Simulation summary

Calculations on oxygen-deficient antipolar Pbca ZrO2 with cation fractions of 3.12% La and 3.12% Sc compensated by vacancies at 1.56% of the oxygen positions (stress-free, one quasi-random Zr30LaScO63 cell) with r²SCAN (remark: not checked against measurements) yield a shortest pseudocubic lattice parameter of 5.053 Å, a pseudocubic lattice parameter bpc, with apc ≤ bpc ≤ cpc of 5.122 Å and a maximum pseudocubic lattice parameter of 5.279 Å. With rev-vdW-DF2, we obtain for the band of the Si-H stretch of SiH bonded to three Si (2 modes per cell) beside the reacting site before the step PH3(g) → PH2* + H* (at two bonded surface atoms (bare Si and bare Si)) on Si(110) surface with all other sites capped by H (1.3 nm² cell) a mean bond length ⟨r⟩ of the stretching bonds of 1.509 Å. Calculations on the 10 O atoms (those within 4 Å of the defect) at interstitial H (charge -1; as H on metal; nearest metals In at 1.7 Å, Zn at 2.7 Å, Zn at 2.9 Å, Ga at 3.3 Å and Ga at 3.8 Å) in amorphous In-Ga-Zn oxide (In:Ga:Zn = 2:3:1) with r²SCAN (remark: not checked against measurements; a learned potential made the glass; usually not the lowest form at this charge; includes a lasting rearrangement of the glass; without the cell's charged background, about 0.2 eV higher per unit of positive charge) yield an average initial-state O 1s BE shift vs. the same atoms in the defect-free cell of 0.00 eV. Calculations on a Ga atom (neighbours O at 1.81, 1.93, 1.99 and 2.32 Å; H at 1.68 Å; nearest metal Zn at 3.10 Å; 1.68 Å from the defect) at an O vacancy holding one H (charge 0; as H on metal; the missing O was bonded to 3 Ga; nearest metals Ga at 1.7 Å, Ga at 1.9 Å, Ga at 2.2 Å, Ga at 3.0 Å and Zn at 3.4 Å) in amorphous InGaZnO4 generated with a cooling rate of 3 K/ps with LAK on r2SCAN geometries (remark: not checked against measurements; a learned potential made the glass; the isotropic part lacks core polarization; this form is never the stable one in HSE06) yield an isotropic hyperfine parameter for ⁶⁹Ga of 454 MHz, a principal ⁶⁹Ga hyperfine coupling constant of smallest magnitude of 425 MHz, a gallium-69 principal hyperfine parameter A of intermediate magnitude of 426 MHz and a principal ⁶⁹Ga HFCC (largest in magnitude) of 510 MHz. Calculations on an In atom (in CH3In; bonded to C, and to 2 Ge of the surface) of the adsorbed product of the step InMe2* → InMe* + Me* (earlier: InMe3 dissociates at its bond to Me) on clean Ge(100)-p(2×2) surface with asymmetric dimers (coverage 0.78 per nm²) with HSE06 ΔSCF on r2SCAN+rVV10 geometries (remark: its lab check passed, but had no case like this; its calibration, in a metal, may not carry over; the product may have lower forms) yield a binding energy Eb of the indium 3d5/2 level with respect to the vacuum level of the surface without adsorbates (calibrated to one measured line) of 449.05 eV. With HSE, we obtain for a Ga vacancy near the interface of SiO2 on polar GaN (3.3 Å into the GaN from interface 1, the Ga face, (0001), of GaN against SiO2, at a site bonded to 4 N) (remark: one site in one model; the defect moves or rebonds away from this site; this method missed its lab check; includes rebonding) a defect transition level above the valence band of GaN for charge +3 → +2, without lattice relaxation after the transition of 1.96 eV, a Franck-Condon shift in the final state of the +3 → +2 charge transition of 1.17 eV, a defect transition level above the valence band of GaN for charge +2 → +3, without lattice relaxation after the transition of -0.18 eV, a Franck-Condon shift in the final state of the +2 → +3 charge transition of 0.97 eV and a mass-weighted displacement ΔQ between charge states +3 and +2 of 7.6 amu^½ Å. Calculations on the transition state of the gas-phase ligand exchange ReF6 + BCl3 → ReClF5 + BCl2F (doublet path, step 1 of 2) with ωB97X-D3(BJ) yield a B–F distance (bond formed in the reaction) of 1.86 Å and a Mayer bond order for the boron–fluorine bond established in the course of the reaction of 0.35. With HSE, we obtain for the magnesium–titanium complex (MgSi–TiSi) in 4H-carborundum (on the quasi-cubic site of Si and the quasi-cubic site of Si, net spin 1 μB at charge -1 and 0 μB at charge -2) a charge-state transition level (2-/-) referenced to the VBM of 1.10 eV and a charge-state transition level (2-/-) under the CBM of 2.04 eV. With PBEsol + harmonic transition-state theory on rescaled r2SCAN geometries and vibrations, we obtain for S migration by the interstitial mechanism in WC (space group P-6m2) (at rest S takes a site of C and pushes that atom out, in the fastest direction, within the (001) plane, under 1 bar of S2, as if the solution stayed dilute and no compound formed) (remark: not checked against measurements; the small cell strains the saddle, raising its energy; a lower path may have been missed) a log10 permeability in atoms/(m·s) at 100 °C of -102.3, a log10 permeability in atoms/(m·s) at 400 °C of -48.9 and a log10 permeability in atoms/(m·s) at 800 °C of -24.2. Calculations on the fragmentation of surface-bound SiH3CH3 into CH3 and SiH3 adsorbates on Si-terminated TaSi2(10-12) after preadsorption of 6.5 × 10¹⁴ I atoms/cm² (1.53 nm² cell) with harmonic transition-state theory on RPBE//rev-vdW-DF2 (remark: the surface itself rearranges; an adsorbed state may be short-lived; the barrier may be far too high, as the path may not begin at the reactant's lowest pose; the search may have missed a lower arrangement of the layer; only an estimate, as no saddle converged; the reactant is unbound in this method, so this means little) yield a base-10 logarithm of the forward reaction rate constant in s⁻¹ at 200 °C of -21.3, a base-10 logarithm of the forward reaction rate constant in s⁻¹ at 300 °C of -15.9 and a base-10 logarithm of the forward reaction rate constant in s⁻¹ at 400 °C of -12.1. Calculations on the band of the O-H stretch of hydrogen-bonded OH bonded to two Al (the lower in wavenumber of 2 such; one mode per cell) at the reacting site after the step O-SiMe3* + ZnEt2 → O-ZnEt* + SiMe3Et (earlier: SiMe3(NMe2) binds at O-H and loses NMe2 as HNMe2) on hydroxylated α-Al2O3(0001) (15.3 bridging OH/nm²) (1.4 nm² cell) with r2SCAN+rVV10 (remark: such values missed their lab check in r2SCAN+rVV10; the product may have lower forms) yield a harmonic vibrational wavenumber ν̃ of 3496 cm^-1 and a harmonic freq. (deuterated, H → D) of 2546 cm^-1. With GGA-PBEsol, we obtain for Zn at the Σ9 symmetric tilt grain boundary with [1-10] tilt axis and (114) habit plane in fcc Rh (one solute atom per 1.23 nm²) (remark: only its sign in r2SCAN was checked against measurements; the fracture surfaces are metastable) a Rice-Wang change in work of separation per solute atom, solute at its most stable site on either fracture surface (negative if embrittling) of -0.68 eV. With PBEsol on r2SCAN+rVV10 geometries, we obtain for a shorted metal-ferroelectric-metal structure of Pca2_1 Hf0.5Zr0.5O2(001) with W(110) as top and bottom electrodes (8 cation planes thick, ordered alloy, bcc W strained to fit the film, abrupt single-domain model, polarization counted from cubic fluorite, with Sc in place of all the outermost cations and 1/2 O removed for each outermost cation at its top interface, at the top electrode) (remark: the same calculation in r2SCAN+rVV10 missed its lab check; includes any change in the interface's bonding) a ΔΦB for electrons (P away from electrode − P toward electrode) of 1.47 eV. With r2SCAN with a full core hole, we obtain for an O atom (neighbours Ga at 1.91 Å (which has 5 O), In at 2.04 Å (5 O), In at 2.07 Å (5 O); 3.92 Å from the defect) at an O vacancy (charge +2; the missing O was bonded to 3 In and 1 Ga; nearest metals Ga at 1.8 Å, In at 2.1 Å, In at 2.1 Å, In at 2.6 Å and Ga at 3.8 Å) in amorphous In-Ga oxide (In:Ga = 2:1) (1 eV broadening, energy scale calibrated to ZnO's measured peak) (remark: not checked against measurements; a learned potential made the glass; includes a lasting rearrangement of the glass) an oxygen K-edge photoabsorption cross section at peak 1 of 4 of 1.00 Mb, an O K-edge XAS peak cross-section (peak 2 of 4) of 0.78 Mb, a σ_abs at the 3rd of 4 O K-edge peaks of 0.68 Mb and an O K-edge NEXAFS peak height (absolute cross section, 4th of 4 peaks) of 0.46 Mb. Calculations on interstitial Ni in cubic Sc2O3 (space group Ia-3) (with the pure elements as reservoirs) with rev-vdW-DF2 with HSE06 band edges (remark: a lower state may be missing; not checked against measurements) yield a formation energy with the Fermi level at midgap of 3.11 eV and a favoured charge state with the Fermi energy at the middle of the band gap of 1 e. Calculations on Cu(CF3C(O)CC(CF3)O) adsorbed on Al/Cu-terminated θ-CuAl2(101) with optB88-vdW//rev-vdW-DF2 (remark: the same calculation in rev-vdW-DF2 missed its lab check) yield an energy of formation from Cu(s), H2O(g), CH4(g), HF(g) and H2(g) of 8.03 eV. With HISS, we obtain for substitutional nitrogen (NC) in carbon (space group Fd-3m, cubic) (net spin 0 μB at charge +1 and 1 μB at charge 0) a mass-weighted displacement ΔQ between charge states +1 and 0 of 1.49 amu^½ Å and a largest shift in atomic position between the relaxed +1 and 0 charge states of 0.26 Å. Calculations on an In atom (bonded to 6 O at 2.13 to 2.30 Å) in amorphous In-Zn oxide (In:Zn = 2:1) (defect-free, quenched sample 5) with HSE06 on r2SCAN geometries (remark: such values missed their lab check, which had only other elements; a learned potential made the glass) yield a ¹¹⁵In NQCC (C_Q) of -116 MHz. Calculations on the aqueous conversion of [Fe(C2H8N2)(OH)(H2O)3]⁺ (distorted octahedral, quintet, ligand bound by 2 amine N) to [Fe(C2H8N2)(OH)(H2O)]⁺ (tetrahedral, quintet, ligand bound by 2 amine N) (balanced by liquid water; ligand, in any protonation state: ethylenediamine) with PBE0-D3(BJ)/SMD//B3LYP-D4 with no outer waters (remark: not checked against measurements) yield a standard Gibbs free energy change at 25 °C of -2.8 kJ mol⁻¹. Calculations on the lutetium–vacancy complex (LuHf–VO) in m-hafnium(IV) oxide (in its lowest form at each charge) with r²SCAN (remark: not checked against measurements) yield a defect relaxation volume for q = 0 of 2.7 Å^3. With LDA, we obtain for polar orthorhombic (Pca21) HfO2 with N on 3.12% of the anion sites and compensating vacancies on 1.56% of the O sites ((001) film at 0% biaxial strain, Hf32O61N2 cell, uniform polarization reversal with the polar and spacer layers swapping roles) (remark: not checked against measurements) an energy barrier for polarization reversal of 72.2 meV per formula unit, a ΔE(reversed − initial), same dopant site occupancy of 34.7 meV per formula unit and a spontaneous polarisation along c, taken as half the switched charge of 54.7 μC/cm2. With r2SCAN+rVV10, we obtain for the band of the antisymmetric deformation of CH3 bonded to O (2 modes per cell) at the reacting site after the step O-H* + SiMe3(OMe) → O-SiMe2(OMe)* + CH4 on amorphous SiO2 with 4.1 OH per nm² (1.5 nm² cell) (remark: not checked against measurements; one small patch, and a learned potential made the glass; the product may have lower forms) an out-of-plane IR intensity per cell of 4.5 km/mol. With r2SCAN ΔSCF, we obtain for the fluorine–niobium complex (FS–NbMo) in molybdenite (moly disulfide) (space group P6_3/mmc, hexagonal) (2H polytype, at the measured lattice, charge 0, atom: S with 2 Mo at 2.41 to 2.42 Å and 1 Nb at 2.43 Å, 2.4 Å from the defect) (remark: such values missed their lab check, which had only other elements) a S 2p core-electron binding energy shift (ΔCEBE) relative to the pristine lattice of -0.23 eV, an initial-state S 2p binding-energy shift with respect to the pristine crystal of -0.27 eV and a ΔEB(S 2p) due to final-state effects (vs. the pristine host) of 0.04 eV. With GGA-PBEsol, we obtain for polar orthorhombic ZrO2 (space group 29) with cation-site Be at 3.12% and compensating O vacancies on 1.56% of the O sublattice ((111) film at 0% biaxial strain, one quasi-random Zr31BeO63 cell, lowest unconstrained path found for polarization reversal in 32 formula units) (remark: not checked against measurements) an energy barrier for polarization reversal of 19.0 meV per formula unit. Calculations on a hafnium dopant on an aluminum site (HfAl) in wurtzite aluminium nitride (space group P6_3mc, hexagonal) (charge 0, spin 1/2, about Cs symmetry, nucleus: Al with 4 N at 1.87 to 1.90 Å, 5.27 Å from the atom with the most spin) with HSE (remark: the isotropic part lacks core polarization) yield an isotropic hyperfine parameter a for ²⁷Al of 17.3 MHz and a ²⁷Al anisotropic hyperfine constant b (A∥ = a + 2b) of 0.93 MHz. Calculations on gaseous Al(dmae) (name: (2-dimethylaminoethoxo)aluminium) with G0W0@ωB97X-D3(BJ)//ωB97X-D3(BJ) (remark: not checked against measurements) yield a negative of the energy of occupied level 2 relative to vacuum, counted from the highest, degenerate levels grouped of 10.1 eV, a negative of the energy of occupied level 3 relative to vacuum, counted from the highest, degenerate levels grouped of 10.3 eV, a negative of the energy of occupied level 4 relative to vacuum, counted from the highest, degenerate levels grouped of 11.1 eV, a negative of the energy of occupied level 5 relative to vacuum, counted from the highest, degenerate levels grouped of 13.3 eV, a negative of the energy of occupied level 6 relative to vacuum, counted from the highest, degenerate levels grouped of 13.5 eV and a negative of the energy of occupied level 7 relative to vacuum, counted from the highest, degenerate levels grouped of 14.0 eV. Calculations on the surface reaction AlCl2* + CuI* → AlCl2I* + Cu* on an Al/Cu-terminated η2-CuAl(001) slab in the b < c < a axis setting with harmonic transition-state theory on RPBE//rev-vdW-DF2 (remark: the saddle is only one stage's, and another may be higher; DFT didn't follow the whole path) yield a common logarithm of the rate constant of the forward reaction in s⁻¹ per site, at 200 °C and unit coverages of 8.8, a common logarithm of the rate constant of the forward reaction in s⁻¹ per site, at 300 °C and unit coverages of 9.4, a common logarithm of the rate constant of the forward reaction in s⁻¹ per site, at 400 °C and unit coverages of 9.9 and a log₁₀(k_−1/s⁻¹), reverse step, per site with θ = 1 for each reacting adsorbate, T = 300 °C of 11.5. Calculations on the reaction 1/2 O2(g) → O(surface) on initially adsorbate-free p(2×2) buckled-dimer Si0.5Ge0.5(100), bearing 13.1 adsorbed O atoms per nm² (1.23 nm² cell) with r2SCAN+rVV10 (remark: this method missed its lab check on metals; a rebuilt layer, which a real surface needn't reach; one random arrangement of the alloy) yield a mean differential reaction energy over the range from zero to this coverage of -4.20 eV and a mean energy of reaction for raising the coverage from 9.8 per nm² to this value of -4.21 eV. Calculations on the Nb-O hydrolysis step in acidic wet etching of Nb2O5 (modeled by the NbO(OH)2-ONbO(OH)2 cluster) with aqueous H3O⁺ (3 further explicit waters, etchant at 1 mol/L, hydrolysis) with ωB97M-V/SMD//B3LYP-D4 (remark: this method missed its lab check; the change with temperature is unreliable; the metal has fewer neighbors than in many solids, so may react far more easily than its film; the metal may hold too few waters; ωB97M-V's barriers on metals are below measured ones; forms with a further bridge, which can be much lower, were left out) yield a maximum Gibbs energy rise from the reactants or any minimum to a later transition state at 80 °C of 30.2 kJ mol⁻¹, a log10 of the reaction rate per bond in 1/s from the Eyring equation at 80 °C with 1 M etchant of 8.4, a maximum Gibbs energy rise from the reactants or any minimum to a later transition state at 160 °C of 30.9 kJ mol⁻¹ and a log10 of the reaction rate per bond in 1/s from the Eyring equation at 160 °C with 1 M etchant of 9.2. With LAK on r2SCAN geometries, we obtain for a Zn atom (bonded to 3 O; to 4 O without the defect; 1.99 Å from the defect) at an O vacancy holding one H (charge -1; as H on metal; the missing O was bonded to 1 In, 1 Ga and 2 Zn; nearest metals Zn at 1.5 Å, Ga at 1.7 Å, Zn at 2.0 Å, In at 2.6 Å and Ga at 3.5 Å) in amorphous mixed oxide of indium, gallium and zinc in the atomic proportions 1:3:6 (remark: such values missed their lab check; a learned potential made the glass; metals trap two of the electrons, and in HSE06 such forms are almost never as stable as charge +1) a ⁶⁷Zn quadrupolar coupling constant C_Q of 30.5 MHz. With binary-encounter-Bethe (BEB) theory on G0W0 levels//ωB97X-D3(BJ), we obtain for gaseous TiCpBr3 (name: tribromo(cyclopentadienyl)titanium) (remark: not checked against measurements) a σ_max (total electron-impact ionization) of 28.1 Å² and an electron ionization (EI) cross-section peak energy of 66 eV. With HSE06 on r2SCAN geometries, we obtain for an O atom (bonded to 2 Ga and 1 Zn; 3.47 Å from the defect) at interstitial H (charge -1; as a hydroxyl; nearest metals Ga at 2.4 Å, Ga at 2.4 Å, Ga at 2.6 Å, Ga at 2.9 Å and Ga at 3.0 Å) in amorphous Ga-Zn oxide (Ga:Zn = 2:1) (remark: such values missed their lab check; a learned potential made the glass; metals trap two of the electrons; includes a lasting rearrangement of the glass) an oxygen-17 quadrupolar coupling C_Q of 5.43 MHz.